Computed values

Y-Au-Zn compound Y<sub>3</sub>AuZn<sub>2</sub> [P-3m1], (11-20) surface plane, t<sub>film</sub> = 7.5 Å
functional: DFT-r2SCAN
work function: 3.6 eV

manganese cobalt telluride MnCo<sub>4</sub>Te<sub>6</sub> [R-3]
functional: DFT-HSE06
remark: not the ground state
calculated band gap: 0.0 eV

Ba-Mg-In compound BaMgIn<sub>3</sub>, film with its surfaces parallel to the (100) planes, thickness ≈ 7 Å, Ga substituted for the outermost In
functional: DFT (LDA)
work function: 3.0 eV

TaRh [P4/mmm], (101) surface, 4.6 Å film
functional: PET-OMAD-S (machine-learned potential)
surface energy: 2.2 J/m²

titanium selenide Ti<sub>3</sub>Se<sub>4</sub> [C2/m], (110) surface plane, t<sub>film</sub> = 13.3 Å
functional: DFT-HSE06
remark: doubtful: it includes the strain energy of another functional's geometry
surface energy: 0.7 J/m²

cadmium mercury telluride CdHgTe<sub>2</sub> [Pm], neutral Cd vacancy (V<sub>Cd</sub>) (site 1 of 3), calculated in a cell of 24 atoms
functional: DFT-r2SCAN
mean outward shift of the defect site's first shell of neighbours: -0.213 Å
largest shift of a host atom: 0.289 Å

MgHf2Ir3 [P4/mmm]
functional: DFT-r2SCAN
volume: 17 Å³ per atom

Pd-Ag-Zn compound Pd<sub>2</sub>AgZn [P4/mmm]
functional: MACE-MPA-0 (machine-learned potential)
elastic constant C44: 68.49 GPa
Poisson's ratio (Hill average): 0.338

potassium calcium magnesium arsenide K<sub>2</sub>CaMgAs<sub>2</sub> [P-4m2], Sn incorporated on the As sublattice (Sn<sub>As</sub>), substituted fraction x = 1/8
functional: MS0
net spin moment of the cell: 1 μB
largest spin moment on one atom: 0.321 μB

HfIrCoIn [F-43m], (110) surface, 9.0 Å film
functional: DFT-r2SCAN
remark: doubtful
work function: 4.2 eV

Co-Cu compound Co<sub>8</sub>Cu [I4/mmm], (001) surface plane, t<sub>film</sub> = 3.5 Å
functional: DFT-HSE06
work function: 4.3 eV

zinc lead sulfide ZnPb<sub>3</sub>S<sub>4</sub> [P-1]
functional: PET-OMAD-S (machine-learned potential)
volume: 23 Å³ per atom

scandium selenide Sc<sub>2</sub>Se [P6<sub>3</sub>/mmc], Ta incorporated on the Sc sublattice (Ta<sub>Sc</sub>), substituted fraction x = 1/16
functional: r2SCAN+rVV10
remark: doubtful: it includes the strain energy of another functional's geometry
substitution energy: 1.4 eV

Cl<sub>4</sub>Cs<sub>2</sub>CuI<sub>2</sub>Mn [Fmmm]
functional: DFT-r2SCAN
net moment: 0.4 μB per atom

platinum selenide PtSe [P6<sub>3</sub>/mmc]
functional: DFT-r2SCAN
density of states within about 0.4 eV of the Fermi level: 0.544 states/eV per atom

Hf4SbAsP2 [P-6m2], (11-20) surface, 5.6 Å film
functional: DFT-HSE06
calculated band gap: 0.0 eV